Simulation summary

Compound & Symmetry & System & Theory & Remark & Result \\
\hline
In4AlP3Sb2 & I-4m2 & (100) surface, 8.6 Å film & r2SCAN+D3(BJ)-ATM & - & CBM depth below vacuum 3.9 eV \\
InGa4Al3Sb8 & R3m & Cd substituting for Ga (site 4 of 4), 1 in 16 & HSE06 & - & substitution energy 0.9 eV \\
In3Ga2As2Sb3 & F222 & Cd substituting for In (next to 4 As), 1 in 9 & HSE06 & - & theoretical occupied-unoccupied gap 0.000 eV \\
HfV$_3$Bi$_2$ & Cmcm & - & r2SCAN & doubtful & mean atomic volume 21 Å^3/atom \\
Y$_2$Sb & P4/nmm & (100) slab, 11.0 Å film & GAM & doubtful: it includes the strain energy of another functional's geometry & surface formation energy 1.0 J/m^2 \\
Y4CuIn & P21/m & (010) surface, 3.5 Å film & PBEsol & - & workfunction 2.9 eV \\
Ag$_6$Zn$_6$Sn & C2/m & neutral interstitial B atom (B$_{i}$), 26-atom cell, from the pure elements & PBEsol & - & defect formation enthalpy ΔH$_f$ 2.0 eV \\
In4GaTe3Se2 & Cm & neutral Se vacancy (next to 3 Ga and 3 In), 30-atom cell & PBEsol & - & N(E) within ~0.4 eV of E$_F$ 0.365 states/eV per atom \\